First-principles data

Pd2Zn5, (100)-oriented slab, film thickness ~13 Å | DFT-LDA | density of states within about 0.2 eV of the Fermi energy: 0.347 states/eV per atom
Ni2AuZn, (100)-oriented slab, ≈8-Å-thick layer with the outermost Au substituted by Pt, indices in the ordered crystal's lattice basis | r2SCAN meta-GGA (remark: doubtful: the cells may be in different spin or electronic states, so their differences needn't come from the stated change) | density of states within about 0.2 eV of the Fermi energy: 0.784 states/eV per atom
BaMg2AgZn (I4mm) | DFT (PBEsol) | density of states within about 0.2 eV of the Fermi energy: 0.703 states/eV per atom | Voigt–Reuss–Hill shear modulus: 9.34 GPa | Young's modulus E in the Hill approximation: 25.92 GPa | c11: 41.65 GPa | c12: 37.05 GPa | c13: 34.45 GPa
Ag5BiTe6 (No. 12), (010) surface, thickness t = 12.4 Å | DFT (PBEsol) | density of states within about 0.2 eV of the Fermi energy: 0.563 states/eV per atom
Sr2InAs2 (No. 36), (100) surface, thickness t = 6.5 Å | r2SCAN meta-GGA | density of states within about 0.2 eV of the Fermi energy: 0.275 states/eV per atom
Sr2Au (No. 58), (001) surface, thickness t = 11.2 Å | optB88-vdW | density of states within about 0.2 eV of the Fermi energy: 0.596 states/eV per atom
Ir5Rh4 (I4/mmm), (100) surface, 8.1 Å film | r2SCAN meta-GGA (remark: doubtful) | density of states within about 0.2 eV of the Fermi energy: 1.328 states/eV per atom
ordered Ta0.5Nb0.5Co (No. 11) | OFR2 | density of states within about 0.2 eV of the Fermi energy: 0.571 states/eV per atom
Pt2Al, (100)-oriented slab, film thickness ~11 Å | HSE06 hybrid DFT | density of states within about 0.2 eV of the Fermi energy: 0.265 states/eV per atom
Pt7AlGe2 (No. 139), (100) surface, thickness t = 4.0 Å | N12 | density of states within about 0.2 eV of the Fermi energy: 0.563 states/eV per atom
MnFe2CoPt2 (P4mm) | DFT-LDA (remark: doubtful) | density of states within about 0.2 eV of the Fermi energy: 1.266 states/eV per atom | spin polarization near the Fermi level: -17.61 % | largest local magnetic moment (spin contribution): 2.725 μB
BaMg3 (No. 194), (0001) surface, thickness t = 8.0 Å | r2SCAN+rVV10 | density of states within about 0.2 eV of the Fermi energy: 0.945 states/eV per atom
Nb6Mn5Ru (No. 71), (001) surface, thickness t = 19.4 Å | HISS | density of states within about 0.2 eV of the Fermi energy: 0.352 states/eV per atom
Zr2FeIn, (110)-oriented slab, ≈9-Å-thick layer with the outermost In substituted by Sn, indices in the ordered crystal's lattice basis | HSE06 hybrid DFT | density of states within about 0.2 eV of the Fermi energy: 0.522 states/eV per atom
Ni3Fe (No. 166), (11-20) surface, thickness t = 6.2 Å | DFT (PBEsol) | density of states within about 0.2 eV of the Fermi energy: 1.348 states/eV per atom | spin polarization near the Fermi level: -72.32 % | largest local magnetic moment (spin contribution): 2.979 μB
Sc4InGeC2 (No. 187), (11-20) surface, thickness t = 4.9 Å | r2SCAN meta-GGA (remark: doubtful) | density of states within about 0.2 eV of the Fermi energy: 0.299 states/eV per atom
Zr2Pt2Ga (No. 15), (100) surface, thickness t = 17.7 Å | DFT (PBEsol) | density of states within about 0.2 eV of the Fermi energy: 0.785 states/eV per atom
Mg2InN (R-3m) | TM | density of states within about 0.2 eV of the Fermi energy: 0.282 states/eV per atom
AuBi, (10-10)-oriented slab, ~12 Å thick, outermost Bi replaced by Sb | DFT-LDA (remark: doubtful) | density of states within about 0.2 eV of the Fermi energy: 0.409 states/eV per atom
Mo2Rh2Pt5 (No. 12), (100) surface, thickness t = 8.2 Å | DFT-LDA | density of states within about 0.2 eV of the Fermi energy: 1.018 states/eV per atom
Ag3Cu (No. 194), (0001) surface, thickness t = 9.1 Å | SG4 | density of states within about 0.2 eV of the Fermi energy: 0.222 states/eV per atom
Sc4CoNi3 (No. 123) | r2SCAN meta-GGA | density of states within about 0.2 eV of the Fermi energy: 0.553 states/eV per atom | spin polarization near the Fermi level: 3.88 % | largest local magnetic moment (spin contribution): 1.321 μB
full-Heusler MnCo2Al, (110) surface, thickness t = 8.0 Å | DFT (PBEsol) | density of states within about 0.2 eV of the Fermi energy: 0.953 states/eV per atom | spin polarization near the Fermi level: 28.55 % | largest local magnetic moment (spin contribution): 3.010 μB
AuBi2Te (R-3m), (11-20) surface, 6.3 Å film | DFT (PBEsol) | density of states within about 0.2 eV of the Fermi energy: 0.491 states/eV per atom